crystal & symmetry & case & functional & density of states N(E) averaged over approximately E$_F$ ± 0.4 eV [states/eV per atom] \\
\hline
tantalum silicide (TaSi$_2$) & P3$_2$12 & substitutional Y impurity at the Ta site, on 1 of 9 sublattice sites & vdW-DF2 & 0.272 \\
Ru-Pt-Al compound RuPt$_2$Al$_4$ & R-3m & - & DFT (LDA) & 0.293 \\
lithium iridium bismuth oxide (LiIrBi$_2$O$_6$) & R3 & neutral O vacancy (next to 1 Ir), simulation box of 30 atoms & DFT (PBEsol) & 0.475 \\
Y-Pt-Cu compound Y$_2$Pt$_5$Cu$_5$ & Pmmm & neutral Pt antisite on the Y site (6-fold site), simulation box of 24 atoms & DFT (LDA) & 0.530 \\
cobalt gold silicide (Co$_2$AuSi$_4$) & R-3m & substitutional Ag impurity at the Au site, on 1 of 4 sublattice sites & hybrid DFT (HSE06) & 0.295 \\
lanthanum rhodium aluminum germanide (La$_2$Rh$_4$AlGe$_3$) & P-4m2 & - & OFR2 & 0.638 \\
Ti3Ir2In3 & P-62m & Nb substituting for Ti, 1 in 9 & hybrid DFT (HSE06) & 0.304 \\
MgAuSb & I-4m2 & Si substituting for Sb, under -2% of biaxial strain in the (001) plane, 1 in 8 & WC & 0.127 \\